Calculations on the band of the C-C stretch of CH bonded to two C and Ru (mixed with the bend of CH bonded to two C and Ru; the higher in wavenumber of 2 such; 2 modes per cell) at the reacting site before the step O-Ru(C5H5)(CO)2* + H2O → O-Ru(OH)(CO)2* + CpH (earlier: RuCpEt(CO)2 binds at O-H and loses Et as C2H6) on hydroxylated α-cristobalite SiO2(101) (single silanols, 4.9 OH/nm²) (computational cell 1.6 nm² in area) with rev-vdW-DF2 (remark: such values missed their lab check in r2SCAN+rVV10) yield a mean harmonic wavenumber weighted by IR intensity of 1346 1/cm. Calculations on a freestanding TiS3 monolayer with one inner S atom replaced by N with HSE06 (remark: a charge is only barely stable; such values missed their lab check) yield an ε(0/+) − E_v of 0.13 eV, an E_c − ε(0/+) of 0.96 eV and a (+1/0) charge transition level relative to the vacuum level of -5.64 eV. With B3LYP-D4/C-PCM, we obtain for the first saddle point along the path for aqueous-phase Si–N cleavage by H2PO4⁻ in a Si(NHSiH3)(OH)2–NHSiH3 cluster representing silicon nitride (3 further explicit waters, etchant at 1 mol/L, associative path; at this point: Si-O forms) a length of the Si–N bond to the leaving group of 1.843 Å, an imaginary frequency magnitude of 83 1/cm, a forming Si–O bond distance of 2.434 Å and a bond angle between the attacking and departing groups of 77 deg. With r²SCAN molecular dynamics, we obtain for the recoil ejection of Ge from the surface of Ge(111) with one chemisorbed hydrogen atom on every atop site (surface-normal outward recoil, E_r = 11.12 eV, Ge with 4 Ge-Ge bonds to the surface, 2.34 Å below the topmost atom, lateral cell 1.25 nm², 0 K, one trajectory) an atomic-sphere magnetic moment of the Ge at t = 80.44 fs of 0.08 Bohr magnetons, an atomic-sphere magnetic moment of the Ge at t = 98.04 fs of 0.46 Bohr magnetons, an atomic-sphere magnetic moment of the Ge at t = 117.84 fs of 0.61 Bohr magnetons, an atomic-sphere magnetic moment of the Ge at t = 144.24 fs of 0.68 Bohr magnetons and an atomic-sphere magnetic moment of the Ge at t = 177.24 fs of 0.71 Bohr magnetons. With r2SCAN, we obtain for an O atom (bonded to 1 In and 3 Zn; 3.07 Å from the defect) at an O vacancy (charge 0; the missing O was bonded to 4 Zn; nearest metals Zn at 1.6 Å, Zn at 1.9 Å, Zn at 1.9 Å, Zn at 3.0 Å and In at 3.6 Å) in amorphous oxide with a metal composition of In:Ga:Zn = 1:1:4 (remark: not checked against measurements; a learned potential made the glass; with the core hole its sign may differ) a ΔE_B(O 1s, initial state) with respect to the pristine-film O average of 0.19 eV and an O 1s BE shift (initial state only, same atom, defective minus pristine) of 0.07 eV. Calculations on a single S-for-Si substitution in the terminating Si plane of ZrSi2(021) (axes labelled so that c < a < b) with rev-vdW-DF2 yield a S height above the topmost atoms of the clean surface of -0.14 Å, an off-center displacement of S of 0.14 Å, a shortest d(S–Si) of 2.34 Å, a shortest d(S–Zr) of 2.75 Å, a S Bader charge of -1.17 e and a largest host-lattice atomic displacement u_max of 0.18 Å. Calculations on an O atom (neighbours Zn at 1.94 Å (which has 4 O), Ga at 1.98 Å (5 O), Zn at 2.08 Å (4 O), Ga at 2.15 Å (5 O); 2.52 Å from the defect) at an O vacancy (charge +2; the missing O was bonded to 1 In and 2 Zn; nearest metals Zn at 2.0 Å, In at 2.0 Å, Zn at 2.1 Å, Ga at 3.5 Å and In at 3.7 Å) in amorphous oxide with a metal composition of In:Ga:Zn = 1:2:1 (1 eV line broadening, absolute energy scale set by the measured peak of ZnO) with r²SCAN with half a core hole (remark: such values missed their lab check; a learned potential made the glass; includes a lasting rearrangement of the glass) yield an O K-edge absorption threshold (taken at a cross-section of 0.25 Mb) of 532.17 eV, an intensity-weighted mean energy of the O K-edge absorption (528–548 eV) of 538.67 eV, a photon energy of the 1st of 2 absorption maxima at the oxygen K edge of 534.8 eV and an O K-edge absorption peak energy (2nd of 2 peaks) of 538.2 eV. With rev-vdW-DF2, we obtain for *CH3N(CH2)CH2CH2N(CH3)CH3 → *CH3N(CH)CH2CH2N(CH3)CH3 + *H on Ni2Al3(10-11) (Al-terminated) (remark: the barrier may be too low, as DFT didn't follow the whole path) a d_TS(C-H), breaking bond of 1.87 Å, an absolute value of the transition-state imaginary frequency, frozen slab of 504 1/cm, a net adsorbate charge at the transition state from Bader analysis of -1.08 e and a change in forward activation energy on including zero-point energy of -0.17 eV. Calculations on the band of the scissor of NH2 bonded to Hf (mixed with the scissor of NH2 bonded to Hf and Si; 2 modes per cell) at the reacting site after the step N-HfCl(NH2)2* + NH3 → N-Hf(NH2)3* + HCl (earlier: HfCl4 binds at N-H and loses Cl as HCl, then NH3 replaces the grafted group's Cl with NH2, releasing HCl (twice)) on β-Si3N4(0001) surface terminated with 6.0 NH2 and 6.0 NH per nm² (computational cell 1.5 nm² in area) with rev-vdW-DF2 (remark: not checked against measurements; the product may have lower forms) yield an infrared intensity I_⊥ (per cell, field perpendicular to the surface plane) of 7.3 km/mol. With RPBE ΔSCF on r²SCAN+rVV10 geometries, we obtain for a C atom (bonded to 3 H and N; one of 8 alike) of intact adsorbed Ti(NMe2)4 on bare Al(111) (coverage 0.91 per nm²) (remark: its lab check passed, but had no case like this; partly dissociated, with a bond stretched by over 18%) a C 1s core-level binding energy (CLBE, Fermi-level reference, aligned to one measured peak) of 285.74 eV. With harmonic transition-state theory on r²SCAN+rVV10//rev-vdW-DF2, we obtain for the surface reaction Al(CH3)ClI* → Al(CH3)Cl* + I* over η2-CuAl(001) (Al/Cu termination, b < c < a setting) (remark: the same calculation in rev-vdW-DF2 missed its lab check on barriers) a log10 of the forward rate constant in s⁻¹ at 200 °C of 7.1, a log10 of the forward rate constant in s⁻¹ at 300 °C of 8.1, a log10 of the forward rate constant in s⁻¹ at 400 °C of 8.8, a common logarithm of the rate constant of the back reaction in s⁻¹ per site, at 300 °C and unit coverages of 9.6 and a log10 of the reactive sticking coefficient at 300 °C of 0.0. Calculations on heavily doped ZnTe (F-43m) with 3.12% substitution of Zn by Cu ([Cu] = 5.6×10²⁰ cm⁻³) (neutral dopants periodically arranged on sites of -43m symmetry, undoped lattice constants from r2SCAN+rVV10) with r2SCAN (remark: not checked against measurements) yield a mean NN distance d_NN of Cu of 2.564 Å, an off-centre displacement of copper of 0.00 Å and a mean nearest-neighbour distance at the substitution site in the pristine host of 2.633 Å. With PBEsol on r²SCAN geometries, we obtain for Fe in solid solution in orthorhombic rhodium silicide RhSi in Pnma, orthorhombic (Δμ_i ≤ 0 and vacancy E_f ≥ 0 as the only bounds on the rich limits, no limits from other compounds) (remark: the same calculation in r2SCAN missed its lab check; this route is in doubt) an activation energy for Rh-vacancy-mediated diffusion at equilibrium under Rh-rich conditions, referenced to the most stable site of 5.55 eV and a Q (V_Rh mechanism, equilibrium, Si-rich, from the most stable site) of 3.78 eV. Calculations on interstitial O in amorphous In-Ga-Zn-O with an In:Ga:Zn atomic ratio of 2:1:2 (at a site where it rests at charge 0 as a peroxide ion, with O bonded to Ga at 1.97 Å, In at 2.24 Å, and O bonded to Zn at 1.98 Å, Zn at 2.00 Å, Zn at 2.43 Å, Fermi level at the conduction band minimum, against ½O2) with HSE06 (remark: a learned potential made the glass; not checked against measurements, and a related check on crystals missed; one site in one model; a lower form exists) yield a defect formation energy E^f[X^q] for q = -2 of -0.84 eV. With ωB97X-D3(BJ), we obtain for an intermediate in the gas-phase ligand metathesis RuF5 + SiH2I2 → RuF4I + SiH2FI (multiplicity 4, sole reacting bonds old Ru-F and new Si-F) a scissile Ru–F bond distance of 2.32 Å, a Mayer bond order of the reaction's scissile Ru–F bond of 0.17, a scissile Si–I bond distance of 3.88 Å, a Mayer bond order of the reaction's scissile Si–I bond of 0.05, a Ru–I distance (bond formed in the reaction) of 4.27 Å and a Mayer bond order of the Ru–I bond formed in the reaction of 0.00. With r2SCAN, we obtain for B diffusion along the coincidence interface of Mo(110) with Si-terminated 3C-SiC(111) (6:5 coincidence cell, rotation angle 19.5°, SiC strained by 2.3% and 0.2%) (remark: this method missed its lab check; an idealized interface) a relative energy of substitutional B, referenced to the most stable B state there of 0.69 eV. With transition-state theory on RPBE with r²SCAN+rVV10's prefactor, we obtain for a single Pd adatom at an A step (with a square microfacet) of Re(0001) (remark: the same calculation in r2SCAN+rVV10 missed its lab check on barriers) a Γ_hop per path on the terrace at 25 °C of 1.7e+07 s⁻¹, a Γ_hop per path on the terrace at 100 °C of 1.9e+08 s⁻¹, a Γ_hop per path on the terrace at 250 °C of 2.9e+09 s⁻¹ and a Γ_hop per path on the terrace at 400 °C of 1.3e+10 s⁻¹. With HSE06, we obtain for monoclinic (P21/c) Hf0.5Zr0.5O2 with La on 6.25% of the cation sites and H on 3.12% of the anion sites (stress-free, one quasi-random Hf15Zr15La2O62H2 cell) (remark: not checked against measurements) a theoretical band gap (counting any defect levels) of 5.48 eV. Calculations on the band of the antisymmetric C-H stretch of CH3 bonded to N (the lower in wavenumber of 2 such; 2 modes per cell) at the reacting site after the step SiMe3(NMe2) → SiMe3* + NMe2* on bare GaAs(110) (1.4 nm² cell) with r²SCAN+rVV10 (remark: not checked against measurements; the product may have lower forms) yield an infrared intensity I_⊥ (per cell, field perpendicular to the surface plane) of 62 km/mol. Calculations on an In atom (bonded to 6 O; to 7 O without the defect; 3.74 Å from the defect) at an O vacancy with one H 2.3 Å away (charge -1; as H on metal; the missing O was bonded to 1 In and 2 Zn; the metals nearest to the vacant site are Zn at 1.5 Å, Zn at 1.6 Å, In at 1.8 Å, In at 3.0 Å and In at 3.7 Å) in amorphous indium zinc oxide with an atomic In:Zn ratio of 5:1 with LAK on r²SCAN geometries (remark: such values missed their lab check, which had only other elements; a learned potential made the glass; it may ionize in a larger cell; metals trap two of the electrons, and in HSE06 such forms are almost never as stable as charge +1) yield a ¹¹⁵In NQCC (C_Q) of 230 MHz. With r²SCAN+rVV10, we obtain for Ti_2 on clean rutile TiO2(110) (lowest total energy among the structures sampled, no cluster-surface reaction) (remark: this method missed its lab check; rests on an intact structure that is metastable against reacting with the surface; depends on the slab's thickness) a ΔE per atom relative to bulk metal of -0.15 eV and an energy released per atom on forming the adsorbed cluster from free gas-phase atoms (positive if exothermic) of 5.02 eV. With rev-vdW-DF2, we obtain for NH2 adsorbed on Mo(321) precovered with 12.6 NH per nm² (1.11 nm² cell) a total net Bader charge summed over the adsorbate atoms of -0.49 e, an adsorption-induced work function change of -0.18 eV and an upper end of the adsorbate's harmonic vibrational spectrum of 3439 1/cm. With transition-state theory with Eckart tunneling on r²SCAN-D4//ωB97X-D3(BJ), we obtain for the gas-phase reaction Cu(acac) + NH3 → CuH(acac)(NH2) (acac: acetylacetonate) (remark: the same calculation in ωB97M-V missed its lab check on rates; needs a change of spin, so may be far slower; may be far slower at low pressure; a path in another spin may be far faster) a log10 k (k in cm³ molecule⁻¹ s⁻¹, 100 °C, triplet path, high-pressure limit) of -38.5, a log10 k (k in cm³ molecule⁻¹ s⁻¹, 200 °C, triplet path, high-pressure limit) of -33.1, a log10 k (k in cm³ molecule⁻¹ s⁻¹, 300 °C, triplet path, high-pressure limit) of -29.5 and a log10 k (k in cm³ molecule⁻¹ s⁻¹, 400 °C, triplet path, high-pressure limit) of -26.9. With rev-vdW-DF2, we obtain for the dissociation of adsorbed SiH2I2 into adsorbed SiH2I and I on the Cl-covered, Si-terminated TaSi2(10-12) surface (9.2 Cl nm⁻²) (slab area 1.53 × 10⁻¹⁴ cm² per cell) (remark: this method missed its lab check on clean surfaces' barriers; the layer has a lower arrangement that the search missed; the barrier may be too high, as the path starts above the reactants' lowest state; the surface itself rearranges; counts from the reactant's rearranged layer; the top may be too high, as its layer is in a higher form than the reactant's; may include a further rebuilding of the surface; the layer is metastable; DFT didn't follow the whole path; it binds differently on the clean surface) a coverage-induced shift of the transition-state energy from its clean-surface value, both relative to the gas phase of 3.19 eV.